Simulation summary

HfCp2Cl2 adsorbed on bare Co(0001), coverage 1.19 × 10¹⁴ cm⁻², molecular state by rev-vdW-DF2 → shortest interfacial Hf-Co bond, adsorbate Hf to substrate Co 3.03 Å